Simulation summary

Compound  Symmetry  Case  Theory  Result
tetragonal ordered LaW2Si0.5Ge1.5C  I4mm  -  HISS  density of states within about 0.4 eV of the Fermi level 0.260 states/eV per atom
L10 ZnPt  -  at the lattice parameters of MnPt  SCAN  density of states within about 0.4 eV of the Fermi level 0.236 states/eV per atom
triclinic ordered Ba1.5Ca2.5Cd  P1  -  r2SCAN meta-GGA  density of states within about 0.4 eV of the Fermi level 1.082 states/eV per atom; highest zone-centre vibration of the computed cell 144.4 cm⁻¹; energy of mixing from Ca4Cd and Ba4Cd in the I4/m structure 33.07 meV/atom
tetragonal ZrMo2N3  P4/mmm  -  DFT-LDA  density of states within about 0.4 eV of the Fermi level 0.653 states/eV per atom
trigonal TiMo3S6Te2  P3m1  at the lattice parameters of ZrMo3S6Te2  HSE06+D3(BJ)  density of states within about 0.4 eV of the Fermi level 0.145 states/eV per atom; largest spin moment on one atom 0.054 μB
monoclinic Ta9Sn2Pb  C2/m  -3.6% biaxial (100) strain at constant perpendicular cell length  DFT (PBEsol)  density of states within about 0.4 eV of the Fermi level 0.634 states/eV per atom; energy relative to the unstrained cell 73.16 meV/atom; mean in-plane stress, positive in tension -19.39 GPa
monoclinic Ca2Pd2Ag  C2/m  -  DFT-LDA  density of states within about 0.4 eV of the Fermi level 0.350 states/eV per atom
orthorhombic CuAg7Ge  Imm2  -  optB88-vdW  density of states within about 0.4 eV of the Fermi level 0.279 states/eV per atom
rhombohedral Nb2VS3  R32  -  DFT (PBEsol)  density of states within about 0.4 eV of the Fermi level 0.683 states/eV per atom; energy of mixing from NbS and VS in the P-6m2 structure 22.24 meV/atom; shear modulus (Hill average) 112.3 GPa; Young's modulus (Hill average) 282.1 GPa; highest zone-centre vibration of the computed cell 408.3 cm⁻¹; Poisson's ratio (Hill average) 0.256
Ba2Sr2InGa3Al4  I4mm  +1.5% shear strain between [110] and [001]  r2SCAN meta-GGA  density of states within about 0.4 eV of the Fermi level 0.290 states/eV per atom; energy relative to the unstrained cell 0.501 meV/atom; shear stress 0.390 GPa
cubic HgO2  Pa-3  -  r2SCAN meta-GGA  density of states within about 0.4 eV of the Fermi level 0.231 states/eV per atom
orthorhombic Sc3Se2S  Cmcm  -  vdW-DF-C09  density of states within about 0.4 eV of the Fermi level 0.652 states/eV per atom; energy of mixing from ScS and ScSe in the P63/mmc structure 7.933 meV/atom
tetragonal Sc3CuIn2  P4/mmm  -  HSE12  density of states within about 0.4 eV of the Fermi level 0.403 states/eV per atom; spin polarisation near the Fermi level 11.99 %; largest spin moment on one atom 0.327 μB
monoclinic Cu3SbTe4  C2/m  -  HSE12  density of states within about 0.4 eV of the Fermi level 0.305 states/eV per atom; highest zone-centre vibration of the computed cell 212.1 cm⁻¹
LaSn  P21/m  -  DFT (PBEsol)  density of states within about 0.4 eV of the Fermi level 0.792 states/eV per atom
L10 IrMn  -  +0.75% axial strain in the [001] direction  HSE06 hybrid DFT  density of states within about 0.4 eV of the Fermi level 0.773 states/eV per atom; largest spin moment on one atom 4.200 μB; energy relative to the unstrained cell 0.270 meV/atom; uniaxial stress, positive in tension 0.888 GPa
monoclinic Hf2SnPtSe8  P2/m  +2.4% strain along [100], no Poisson relaxation  rVV10  density of states within about 0.4 eV of the Fermi level 0.288 states/eV per atom; energy relative to the unstrained cell 3.825 meV/atom; uniaxial stress, positive in tension 2.016 GPa
monoclinic La6Sb2AsTe3  C2/m  -  DFT-LDA  density of states within about 0.4 eV of the Fermi level 0.506 states/eV per atom
orthorhombic Ti3Al  Fmmm  -  r2SCAN meta-GGA  density of states within about 0.4 eV of the Fermi level 0.998 states/eV per atom
trigonal TiMo3S5Te3  P3m1  -  DFT-LDA  density of states within about 0.4 eV of the Fermi level 0.296 states/eV per atom
FeMn2CoAl2  I4/mmm  -  BLYP  density of states within about 0.4 eV of the Fermi level 1.034 states/eV per atom; spin polarisation near the Fermi level -35.18 %; largest spin moment on one atom 2.599 μB
tetragonal Pt5Ag4  I4/mmm  -  HSE06 hybrid DFT  density of states within about 0.4 eV of the Fermi level 0.403 states/eV per atom
orthorhombic LaZnAs  Cmcm  -  vdW-DF3-opt2  density of states within about 0.4 eV of the Fermi level 0.379 states/eV per atom
Ag8TeF6  R-3  -  r2SCAN meta-GGA  density of states within about 0.4 eV of the Fermi level 0.156 states/eV per atom